crystal; symmetry; system; experiment; theory; remark; result
CrSe; P63/mmc; -; -; WC; -; calculated band gap Eg 0.00 eV
K₂FeAs₂O₇; P4̄2₁m; -; -; PBE+U; -; largest atomic spin magnetic moment 3.730 μ_B
LaAlGe; P6̄m2; using the LaGaGe cell parameters; -; DFT-PBEsol; doubtful; D(E) averaged from about 0.2 eV below to about 0.2 eV above EF 0.162 states/eV per atom
Y₃GaN₄; Cmmm; using the Y₃InN₄ cell parameters; -; DFT-PBEsol; -; bulk modulus K 136 GPa
InS; C2/m; -; InS (Pnnm): formation enthalpy -140.6 kJ/mol (298 K); PBE+D3(BJ); -; enthalpy of formation -0.62 eV/atom
SnGeSe₂; -; freestanding sheet, in-plane strain: +1.2%, biaxial; -; HSEsol; -; conduction band minimum below the vacuum level 3.88 eV
WNbS₃Te; P3m1; biaxially strained by +0.8% in the (0001) plane; -; DFT (r2SCAN); -; calculated band gap Eg 0.00 eV
Ga₃P₂As; P3m1; uniaxial [0001] strain of +1.5%; -; PET-OMat-S (machine-learned potential); without LO-TO splitting; highest Γ-point phonon frequency 346 1/cm
Zn₂SeTe; R3m; uniaxial [0001] strain of +2%; -; DFT (LDA); -; "strain-induced change in total energy 2.869 meV per atom; σ (uniaxial, tension positive) 1.882 GPa"
beta-AlNi; -; -; -; AM05; without LO-TO splitting; highest Γ-point phonon frequency 309 1/cm
Ta₄WC₅; I4/m; uniaxial [001] strain of +3%; -; DFT-PBE; -; "lattice parameter a 7.007 Å; c lattice constant 4.586 Å; volumetric mass density 14.27 g/cm^3; mean nearest-neighbor separation 2.203 Å; smallest first-neighbour distance of tantalum 2.199 Å; d_max from Ta to its first coordination shell 2.293 Å"
Sn₃GeSi₂N₈; Pm; biaxially strained by +1% in the (100) plane; -; HSE06@PBE; -; calculated band gap Eg 2.22 eV
EuY₂S₄; I4̄2d; -; -; PBE+U; -; calculated band gap on the k-point mesh, which may exceed the true gap (0 if below 0.1 eV) 1.34 eV
P-AuBr; -; -; -; GW (G0W0@PBE); -; calculated minimum direct energy gap 2.544 eV
In₂GaYN₄; P3m1; -; -; PET-MAD-S 1.6 (machine-learned potential); without LO-TO splitting; highest Γ-point phonon frequency 723 1/cm
InGaAlP₃; P3m1; -; -; MACE-MPA-0 (machine-learned potential); without LO-TO splitting; highest Γ-point phonon frequency 425 1/cm